Computed values

Within r2SCAN+rVV10, monoclinic HfO2 with 1.5 S-for-O substitutions per nm² on its originally clean (-111) facet (in-plane supercell area: 1.31 nm2) is found to have a mean Bader charge before the modification (surface Hf bonded to 1 S of the added atoms) of 2.69 e, a mean Bader charge after the modification (surface Hf bonded to 1 S of the added atoms) of 2.63 e, a mean length of the intact back bonds to O before the modification (surface Hf bonded to 1 S of the added atoms) of 2.106 Å and a mean length of the intact back bonds to O after the modification (surface Hf bonded to 1 S of the added atoms) of 2.094 Å.
Within r2SCAN+rVV10, Si(110), with one H on each top Si atom, after replacing 2.4 H per nm² by F (1.25 nm² cell) is found to have a mean Bader charge before the modification (surface Si bonded to 1 F of the added atoms) of 0.67 e, a mean Bader charge after the modification (surface Si bonded to 1 F of the added atoms) of 0.78 e, a mean length of the intact back bonds to Si before the modification (surface Si bonded to 1 F of the added atoms) of 2.346 Å and a mean length of the intact back bonds to Si after the modification (surface Si bonded to 1 F of the added atoms) of 2.347 Å.
AlN(10-10), with one NH2 on each top Al and one H on each top N, after replacing 1.1 NH2 per nm² by Cl (in-plane supercell area: 0.93 nm2) was studied in r2SCAN+rVV10, where its mean Bader charge before the modification (surface Al bonded to 1 Cl of the added atoms) equals 2.51 e, its mean Bader charge after the modification (surface Al bonded to 1 Cl of the added atoms) equals 2.50 e, its mean length of the intact back bonds to N before the modification (surface Al bonded to 1 Cl of the added atoms) equals 1.898 Å and its mean length of the intact back bonds to N after the modification (surface Al bonded to 1 Cl of the added atoms) equals 1.875 Å.
Within r2SCAN+rVV10, a rearranged form of fluorinated rutile TiO2(110), with terminal F and bridging F, after replacing 0.9 O per nm² by 2 F each (in-plane supercell area: 1.15 nm2) (remark: sensitive to the slab's thickness) is found to have a mean Bader charge before the modification (surface Ti bonded to 1 F of the added atoms) of 2.37 e, a mean Bader charge after the modification (surface Ti bonded to 1 F of the added atoms) of 2.37 e, a mean length of the intact back bonds to O before the modification (surface Ti bonded to 1 F of the added atoms) of 1.939 Å and a mean length of the intact back bonds to O after the modification (surface Ti bonded to 1 F of the added atoms) of 1.927 Å.